Computed values

HSE06 predicts that the (010) surface of RuPtO4 (space group #14) (6.7 Å thick film) has a computed E_g of 0.00 eV.
HSE06 gives the (100) surface of SrMgSn (space group #62) (4.0 Å thick film) a computed E_g of 0.00 eV.
HSE06 gives the (101) surface of Ru2CoAl3 (space group P4/mmm) (5.6 Å film) a computed E_g of 0.00 eV.
PBEsol predicts that the (010) surface of V2CuGa (space group #11) (6.2 Å thick film) has a computed E_g of 0.00 eV.
PBEsol gives the (010) surface of ScNiGa2 (space group #63) (4.7 Å thick film) a computed E_g of 0.00 eV.
PBEsol+DMFT gives a (001) film of NiAu2 (about 13 Å thick, with Ag for the outermost Au) a computed E_g of 0.00 eV.
HSE06 gives the (101) surface of Ca2Ag (space group #140) (12.2 Å thick film) a computed E_g of 0.00 eV.
PBEsol gives the (110) surface of Sn3Te (space group #123) (12.3 Å thick film) a computed E_g of 0.00 eV.
LDA gives the (001) surface of Cu2ZrTe3 (space group #12) (21.4 Å thick film) a computed E_g of 0.00 eV.
HSE06 predicts that RhIn4 (space group #123) has a computed E_g of 0.00 eV.
vdW-DF-cx gives the (001) surface of NbCoSi (space group #129) (12.3 Å thick film) a computed E_g of 0.00 eV.
HSE06 predicts that the (010) surface of Mg4La2PtCu (space group #38) (10.8 Å thick film) has a computed E_g of 0.00 eV.
HSE06 gives the (11-20) surface of Nb2GaC (space group R-3m) (9.4 Å film) a computed E_g of 0.00 eV.
r2SCAN gives Sn2Ge2RuP4 (space group #1) a computed E_g of 0.79 eV.
MS1 predicts that a (101) film of TaRu5Si4 (thickness t ≈ 9 Å (ordered-cell indices), Ir substitution at the outermost Ru sites) has a computed E_g of 0.00 eV.
HSEsol gives the (110) surface of WFe2Al (space group #123) (16.1 Å thick film) a computed E_g of 0.00 eV.
r2SCAN gives YAlSi (space group #109) a computed E_g of 0.00 eV.
HSE06 predicts that the (010) surface of yttrium orthoniobate (space group #13) (10.8 Å thick film) has a computed E_g of 4.73 eV. In experiments on bulk YNbO4 (C2/c), the band gap is 4.1 eV.
rev-vdW-DF2 predicts that the (100) surface of TiBi2 (space group #70) (4.3 Å thick film) has a computed E_g of 0.00 eV.
PBEsol predicts that the (110) surface of ScTaRuFe (space group #216) (6.6 Å thick film) has a computed E_g of 0.00 eV.
HSE06 predicts that Fr2HgF2Cl2 (space group I4/mmm) has a computed E_g of 3.72 eV.
HSE06 gives ordered PbSnSTe0.5Se0.5 (space group #12) (remark: doubtful: the cells may differ in a second way, such as a distortion that only some of them made, so their differences needn't come from the stated change) a computed E_g of 0.27 eV.
HISS predicts that Ru4PdSi5 (space group #123) has a computed E_g of 0.00 eV.
PBEsol predicts that Mg2ScCu (space group #139) has a computed E_g of 0.00 eV.